Calculated properties

At the SevenNet-l3i5 (machine-learned potential) level, Pt2Pd5 (space group C2/m, no. 12) shows a G_Hill of 57.99 GPa, a polycrystalline Young's modulus (Hill) of 158.4 GPa, a Poisson's ratio ν_H in the Hill approximation of 0.366, a longitudinal wave velocity of the polycrystalline aggregate of 4.400 km/s, a transverse sound velocity v_t of the polycrystalline aggregate of 2.025 km/s and a Θ_D (elastic) of 272.6 K. At the MACE-MPA-0 (machine-learned potential) level, GePtO4 (space group I41md, no. 109) shows a G_Hill of 67.15 GPa, a polycrystalline Young's modulus (Hill) of 179.1 GPa, a C11 of 328.4 GPa, a C12 of 41.65 GPa, a C13 of 121.6 GPa and a C33 of 431.8 GPa. In experiments on CuTi (amorphous), the Poisson's ratio is 0.36 (293 K). In experiments on CuTi (amorphous), the Young's modulus is 98.1 GPa. According to SevenNet-l3i5 (machine-learned potential), B2 CuTi (space group Pm-3m, no. 221) has a G_Hill of 32.37 GPa, a polycrystalline Young's modulus (Hill) of 89.70 GPa, a C11 of 149.2 GPa, a C12 of 121.6 GPa, a C44 of 56.50 GPa and a Poisson's ratio ν_H in the Hill approximation of 0.386. At the MACE-MPA-0 (machine-learned potential) level, YSc4Ni5 (space group P4/mmm, no. 123) shows a G_Hill of 41.31 GPa, a polycrystalline Young's modulus (Hill) of 109.1 GPa, a C11 of 172.4 GPa, a C12 of 65.99 GPa, a C13 of 65.33 GPa and a C33 of 174.0 GPa. According to MACE-MPA-0 (machine-learned potential), Sc3AuIn2 (space group P4/mmm) has a G_Hill of 27.11 GPa, a polycrystalline Young's modulus (Hill) of 71.10 GPa, a C11 of 96.48 GPa, a C12 of 31.94 GPa, a C13 of 59.54 GPa and a C33 of 70.48 GPa. According to SevenNet-l3i5 (machine-learned potential), BaCuPSe4 (space group I-4) has a G_Hill of 5.83 GPa, a polycrystalline Young's modulus (Hill) of 16.28 GPa, a C11 of 47.79 GPa, a C12 of 27.21 GPa, a C13 of 23.24 GPa and a C33 of 22.74 GPa. At the MACE-MPA-0 (machine-learned potential) level, Hf3V2C2N3 (space group R3m, no. 160) shows a G_Hill of 149.0 GPa, a polycrystalline Young's modulus (Hill) of 376.3 GPa, a C11 of 466.5 GPa, a C12 of 163.9 GPa, a C13 of 163.1 GPa and a C33 of 468.7 GPa. According to PBEsol, Ba2SnOS3 (space group Immm, no. 71) has a G_Hill of 30.14 GPa, a polycrystalline Young's modulus (Hill) of 78.14 GPa, a Poisson's ratio ν_H in the Hill approximation of 0.296, a longitudinal wave velocity of the polycrystalline aggregate of 4.534 km/s and a transverse sound velocity v_t of the polycrystalline aggregate of 2.438 km/s.